DFT results

We ran r²SCAN+U ΔSCF, scaled to measurement on BaGa2B2O7 (Cmcm) and found that its predicted lowest Ce³⁺ 4f → 5d excitation energy is 4.30 eV.
We ran r2SCAN on the (11-21) CaCu5-type YFe5 surface and found that its surface energy is 1.96 J/m².
We ran an optimally tuned hybrid (PBE-based, with a spin-orbit correction) on Lu4Hf3O12 (P-1) and found that its theoretical optimally tuned hybrid-functional separation between the lowest direct gap and the fundamental gap is 0.00 eV.
When CdZnSe2 (I-42d) is calculated with r²SCAN+rVV10, the B_0 is 61 GPa.
We ran r²SCAN+rVV10 on α-thallium and found that its B_0 is 37 GPa. In the lab, Tl (P63/mmc) shows a bulk modulus of 36.6 GPa (isothermal).
When La3BiO6 (P21/m) is calculated with r2SCAN, the cell volume per atom is 16.2 Å^3/atom.
We ran r2SCAN on spinel zinc gallate (Fd-3m) and found that its density is 6.18 g/cm3, its energy above the lowest-energy combination of other phases is -54 meV/atom and its E_coh is 4.66 eV/atom. As measured, it has a density of 6.1544 g/cm³.
We ran rev-vdW-DF2 on Ta2PdS6 (C2/m) and found that its sliding energy barrier is 5.08 meV Å⁻² and its interlayer slip barrier (harder-to-shear interface if there are two) is 5.08 meV Å⁻².